At the harmonic transition-state theory on RPBE//rev-vdW-DF2 level, the reaction NH3* + Cl* → NH2* + HCl* on Al/Cu-terminated θ-CuAl2(101) shows a log10 of the forward rate constant in s⁻¹ at 200 °C, per site at unit coverages of -0.2, a log10 of the forward rate constant in s⁻¹ at 300 °C, per site at unit coverages of 2.1, a log10 of the forward rate constant in s⁻¹ at 400 °C, per site at unit coverages of 3.8 and a log10 of the site-normalized backward rate constant in s⁻¹ at unit coverages, 300 °C of 10.8.
According to harmonic transition-state theory on r²SCAN+rVV10//rev-vdW-DF2, Pt(cod)* ⟶ Pt(cyclo[CH$_{2}$CH$_{2}$CHCHCH$_{2}$CHCHCH])* + H* over platinum(111) (cod: 1,5-cyclooctadiene) (remark: the same calculation in rev-vdW-DF2 missed its lab check on barriers) has a log10 of the forward rate constant in s⁻¹ at 200 °C of 2.3, a log10 of the forward rate constant in s⁻¹ at 300 °C of 4.1, a log10 of the forward rate constant in s⁻¹ at 400 °C of 5.5 and a log10 of the site-normalized backward rate constant in s⁻¹ at unit coverages, 300 °C of 4.1.
According to harmonic transition-state theory on optB88-vdW//rev-vdW-DF2, the reaction HfI4* + Si* → HfI3* + SiI* on Si-terminated HfSi(210) (axes b < c < a) (remark: the same calculation in rev-vdW-DF2 missed its lab check on barriers) has a log10 of the forward rate constant in s⁻¹ at 200 °C, per site at unit coverages of 6.4, a log10 of the forward rate constant in s⁻¹ at 300 °C, per site at unit coverages of 7.5, a log10 of the forward rate constant in s⁻¹ at 400 °C, per site at unit coverages of 8.2 and a log10 of the site-normalized backward rate constant in s⁻¹ at unit coverages, 300 °C of 10.7.
According to harmonic transition-state theory on rev-vdW-DF2, the elementary step NH$_{3}$* → NH$_{2}$* + H* on RuSi(110) (CsCl structure, Ru/Si termination) precovered with 6.2 N nm⁻² (periodic surface cell of 0.97 square nanometres) (remark: this method missed its lab check on clean surfaces' barriers; the surface itself rearranges) has a log10 of the forward rate constant in s⁻¹ at 200 °C of 0.2, a log10 of the forward rate constant in s⁻¹ at 300 °C of 2.4 and a log10 of the forward rate constant in s⁻¹ at 400 °C of 4.1.